Simulation summary

Compound, Space group, Case, Method, Remark, Isotropic hyperfine parameter a for ²⁷Al [MHz], b(²⁷Al) = (A∥ − A_iso)/2 [MHz]
aluminum nitride AlN, -, "substitutional C impurity at the N site paired with a substitutional O impurity at the N site (C_N–O_N), charge -1, spin 1/2, about Cs symmetry, nucleus: Al with 4 N at 1.87 to 1.90 Å, 3.13 Å from the atom with the most spin, mean of 2 alike", PBEsol on HSE06 geometries, this charge is never the stable one; the isotropic part lacks core polarization, 35.3, 1.01
alpha-Al₂O₃, No. 167, "substitutional Os impurity at the Al site (Os_Al), charge +2, spin 3/2, about C3 symmetry, nucleus: Al with 6 O at 1.80 to 2.07 Å, 2.9 Å from the atom with the most spin, mean of 3 alike", DD-PBE0 on HSE06 geometries, the isotropic part lacks core polarization, 5.50, 0.94